First-principles data

At the DFT-r2SCAN level, the Al–N complex (Al_{C}–N_{C}) in diamond (carbon) (Cs-symmetric defect, net charge -2) shows a mean N–C distance over 2 neighbors of the defect N atom in a 96-site cell with one k-point of 1.352 Å and a net integrated spin magnetization of 0 μB.